First-principles data

* mercury(II) bromide iodide in Cmc21, No. 36: r2SCAN+rVV10 shifted to the HSE06 gap refractive index at long wavelengths 2.20, electronic permittivity 4.82, refractive index at 589 nm 2.31, birefringence at long wavelengths 0.295, birefringence at 589 nm 0.346, Abbe number 13
* Ba2CdBiSb in Cmc21, No. 36: r2SCAN shifted to the HSE06 gap + SOC refractive index at long wavelengths 3.47, electronic permittivity 12.0, refractive index at 589 nm 4.20, birefringence at long wavelengths 0.075, birefringence at 589 nm 0.221, onset of direct absorption at 1 per μm 0.69 eV
* PtSnTe in Pca21, No. 29: r2SCAN shifted to the HSE06 gap refractive index at long wavelengths 5.06, electronic permittivity 25.6, refractive index at 589 nm 5.47, birefringence at long wavelengths 0.084, birefringence at 589 nm 0.395, onset of direct absorption at 1 per μm 0.55 eV
* Zn4MnSe5 in I-4, No. 82: r2SCAN+rVV10 shifted to the HSE06 gap refractive index at long wavelengths 2.45, electronic permittivity 5.99, refractive index at 589 nm 2.61, birefringence at long wavelengths 0.000, birefringence at 589 nm 0.002, onset of direct absorption at 1 per μm 2.64 eV
* FePtGaO6 in P-31c, No. 163: r2SCAN+U shifted to the HSE06 gap refractive index at long wavelengths 5.58, electronic permittivity 31.1, refractive index at 589 nm 0.91, birefringence at long wavelengths 1.112, birefringence at 589 nm 0.060, onset of direct absorption at 1 per μm 0.61 eV
* Cs2Li2HfTe4 in C222, No. 21: r2SCAN+rVV10 shifted to the HSE06 gap refractive index at long wavelengths 2.23, electronic permittivity 4.96, refractive index at 589 nm 2.40, birefringence at long wavelengths 0.009, birefringence at 589 nm 0.023, onset of direct absorption at 1 per μm 3.09 eV
* CsK2Ag3P2 in R-3m, No. 166: r2SCAN+rVV10 shifted to the HSE06 gap refractive index at long wavelengths 2.71, electronic permittivity 7.34, refractive index at 589 nm 3.35, birefringence at long wavelengths 0.125, birefringence at 589 nm 0.392, onset of direct absorption at 1 per μm 1.65 eV
* LiBaYCl6 in P-31c, No. 163: r2SCAN+rVV10 shifted to the HSE06 gap refractive index at long wavelengths 1.69, electronic permittivity 2.86, refractive index at 589 nm 1.71, birefringence at long wavelengths 0.003, birefringence at 589 nm 0.003, Abbe number 43
* In2AlP3 in I-4m2: r2SCAN shifted to the HSE06 gap refractive index at long wavelengths 2.90, electronic permittivity 8.41, refractive index at 589 nm 3.29, birefringence at long wavelengths 0.020, birefringence at 589 nm 0.061, onset of direct absorption at 1 per μm 2.15 eV
* C30H28N6NiO4S2 in P-1: r2SCAN+rVV10 shifted to the HSE06 gap refractive index at long wavelengths 1.93, electronic permittivity 3.72, refractive index at 589 nm 2.04, birefringence at long wavelengths 0.526, birefringence at 589 nm 0.677, Abbe number 9.0
* AmTeO5 in P-1: r2SCAN shifted to the HSE06 gap refractive index at long wavelengths 2.14, electronic permittivity 4.60, refractive index at 589 nm 2.32, birefringence at long wavelengths 0.275, birefringence at 589 nm 0.365, onset of direct absorption at 1 per μm 2.44 eV
* KGdPdO3 in C2/m, No. 12: r2SCAN shifted to the HSE06 gap refractive index at long wavelengths 2.16, electronic permittivity 4.67, refractive index at 589 nm 2.26, birefringence at long wavelengths 0.307, birefringence at 589 nm 0.403, onset of direct absorption at 1 per μm 3.07 eV
* BaBeCl4 in P21/m, No. 11: r2SCAN+rVV10 shifted to the HSE06 gap refractive index at long wavelengths 1.67, electronic permittivity 2.81, refractive index at 589 nm 1.69, birefringence at long wavelengths 0.028, birefringence at 589 nm 0.029, Abbe number 51
* Na2FeO3 in P-1, No. 2: r2SCAN+U shifted to the HSE06 gap refractive index at long wavelengths 2.24, electronic permittivity 5.00, refractive index at 589 nm 2.49, birefringence at long wavelengths 0.583, birefringence at 589 nm 0.836, onset of direct absorption at 1 per μm 2.44 eV
* YAuTe2 in R3m, No. 160: r2SCAN+rVV10 shifted to the HSE06 gap refractive index at long wavelengths 3.24, electronic permittivity 10.5, refractive index at 589 nm 3.98, birefringence at long wavelengths 0.209, birefringence at 589 nm 0.544, onset of direct absorption at 1 per μm 1.19 eV
* strontium bismuth titanate in Cmc21, No. 36: r2SCAN shifted to the HSE06 gap refractive index at long wavelengths 2.33, electronic permittivity 5.42, refractive index at 589 nm 2.41, birefringence at long wavelengths 0.056, birefringence at 589 nm 0.067, Abbe number 23